DFT results

Al4As2Se3 (Pnma)
functional: r2SCAN+rVV10
ρ_calc: 3.94 g/cm3
E_hull (compound itself excluded from the hull): 35 meV/atom
atomisation energy per atom: 4.03 eV atom⁻¹